AM05 run on magnesium metasilicate post-perovskite finished: calculated maximum gap around the Fermi energy = 4.840 eV, calculated HOMO-LUMO gap = 4.840 eV; vs experimental value: MgSiO3 (enstatite, Pbca): band gap 8.8 eV (300 K, normal-incidence specular reflectance)
HSE06 hybrid DFT run on In2Mg4LiNaSe8 (Pm) finished: calculated band gap Eg = 2.1 eV
DFT (PBEsol) run on Ce2LiO3H (Immm) finished: lattice constant a = 3.447 Å, length of lattice vector b = 3.677 Å, c-axis lattice parameter = 12.40 Å, density ρ = 7.106 g cm⁻³, mean NN distance = 2.036 Å, minimum atomic pair distance r_min = 1.723 Å
r2SCAN+SOC run on Zn2AlIr6Nb3Ca3 (F222) finished: N(E) within ~0.4 eV of EF = 0.559 states/eV per atom, E_mix (ref. CaNbIr2Al and CaNbIr2Zn, both I-4m2) = -4.986 meV atom⁻¹
r2SCAN+rVV10 run on ruthenium oxide(1 0 0) slab (C2/m), 20.7-Å-thick slab finished: work function Φ = 5.8 eV; vs experimental value: RuO2 (P42/mnm): work function 4.9 eV
DFT (PBEsol) run on Mo3Se4 (R-3), Te substituting for Se (3-fold site), 1 in 16 finished: substitution energy E_sub = 0.5 eV
HSE12 run on Ga2AlLi3O6(0 1 0) slab (Cm), 4.6-Å-thick slab finished: calculated smallest valence-to-conduction band gap at the same k-point = 4.497 eV
r2SCAN+D3(BJ) run on HfZrO4 (I41md), neutral Cu interstitial, 24-atom cell finished: calculated maximum gap around the Fermi energy = 2.542 eV, calculated HOMO-LUMO gap = 0.343 eV